Calculations on Fe4Ti2O9 (space group P1) with r2SCAN+U yield a mean atomic volume of 10.4 Å^3/atom. With r2SCAN+rVV10, we obtain for cadmium diarsenide (CdAs2) (space group I4_122) an average Bader volume of Cd of 22.6 Å3 and an average Bader volume of As of 26.0 Å3. Calculations on Fe5Co (space group P-3m1) with DFT (r2SCAN) yield a perceptual lightness L* of 79, a CIELAB red-green coordinate a* of 0.00, a b* of 5 and a CIELAB chroma of 5. Calculations on LaPdGa2 (space group Cmmm) with DFT (r2SCAN) yield an optical reflectivity R at 450 nm of 44 %, an optical reflectivity R at 550 nm of 52 %, an optical reflectivity R at 633 nm of 59 % and an optical reflectivity R at 650 nm of 61 %.